{"formula": "tetragonal AuPt5", "sg": "P4/mmm", "xc": "r2SCAN meta-GGA", "product of resistivity and electron mean free path along the least favourable axis [×10⁻¹⁶ Ω m²]": 8.88, "current spin polarization [%]": 5}
{"formula": "rhombohedral Pd4HfMg2Sc", "sg": "R-3m", "xc": "r2SCAN meta-GGA", "product of resistivity and electron mean free path along the least favourable axis [×10⁻¹⁶ Ω m²]": 9.26}
{"formula": "orthorhombic Al5Co6Ti", "sg": "Cmmm", "xc": "r2SCAN meta-GGA", "product of resistivity and electron mean free path along the least favourable axis [×10⁻¹⁶ Ω m²]": 46.5}
{"formula": "orthorhombic In3ZnSr2", "sg": "Pmm2", "xc": "r2SCAN meta-GGA", "product of resistivity and electron mean free path along the least favourable axis [×10⁻¹⁶ Ω m²]": 41.0}
{"formula": "Lu2Cu2In", "sg": "P4/mbm", "xc": "r2SCAN meta-GGA", "product of resistivity and electron mean free path along the least favourable axis [×10⁻¹⁶ Ω m²]": 17.6}
{"formula": "orthorhombic Ru3NiZr4", "sg": "Pmmm", "xc": "r2SCAN meta-GGA", "product of resistivity and electron mean free path along the least favourable axis [×10⁻¹⁶ Ω m²]": 32.8}
{"formula": "orthorhombic PtPd2B", "sg": "Imm2", "xc": "r2SCAN meta-GGA", "product of resistivity and electron mean free path along the least favourable axis [×10⁻¹⁶ Ω m²]": 14.7}
{"formula": "monoclinic Zn2Cu4Sc3", "sg": "C2/m", "xc": "r2SCAN meta-GGA", "product of resistivity and electron mean free path along the least favourable axis [×10⁻¹⁶ Ω m²]": 20.3}